We ran LAK on C on O's site in a stack of amorphous HfO2 and amorphous SiO2 between TiN(001) electrodes with 1.7 more O per nm² (in the electrode's outer plane at interface 2 (with the amorphous SiO2), at a site bonded to 1 Si + 1 Ti, 8.6×10¹³ per cm²) (remark: one site in one model; the defect moves or rebonds away from this site; includes a wider rearrangement of the stack; only its sign was checked against measurements) and found that its change in electron barrier height, ΔΦ$_{B}$,n (positive = higher EWF) is 0.05 eV.
We ran PBEsol on Nb in place of Hf in a stack of (010) monoclinic HfO$_{2}$ between (110) Mo electrodes (d = 2.4 Å from the electrode's outermost plane, interface 1, 1 Mo + 5 O coordination, 9.4×10¹³ cm^-2) (remark: one site in one model; includes another atom's leaving its site; only its sign was checked against measurements) and found that its change in electron barrier height, ΔΦ$_{B}$,n (positive = higher EWF) is 0.05 eV.
We ran PBEsol on TiN(001)/a-HfO$_{2}$/TiN(001) stack with an interstitial B (d = 1.3 Å from the electrode's outermost plane, interface 1, 8.6×10¹³ cm^-2) (remark: one site in one model; another form of the defect shifts it differently; only its sign was checked against measurements) and found that its change in electron barrier height, ΔΦ$_{B}$,n (positive = higher EWF) is 0.01 eV.
When substitutional F at the O site in amorphous HfO$_{2}$ between two Ru(0001) electrodes (in a-HfO$_{2}$, 4.0 Å from the outermost atomic plane of the electrode at interface 1, coordinated by 3 Hf, 10.5×10¹³ cm⁻²) is calculated with HSE06 (remark: one site in one model; the defect moves or rebonds away from this site; run without spin; only its sign was checked against measurements), the change in electron barrier height, ΔΦ$_{B}$,n (positive = higher EWF) is -0.07 eV.